First-principles data

| crystal | space group | system | functional | calculated band gap [eV] | experiment |
|---|---|---|---|---|---|
| cubic Y₂O₃ | - | -3% biaxial strain parallel to (001), zero out-of-plane strain | HSE06@PBE | 6.02 | unstrained Y2O3 (cubic, Ia-3): band gap = 5.6 eV |
| GeSiO₄ | C222₁ | uniaxial [001] strain of +1% | HSE06@PBE | 6.14 | - |
| Ge3Si3N8 | Pm | - | HSE06@PBE | 4.82 | - |
| YCrGe₃ | P6₃/mmc | ISPIN = 1 | optB88-vdW | 0.00 | - |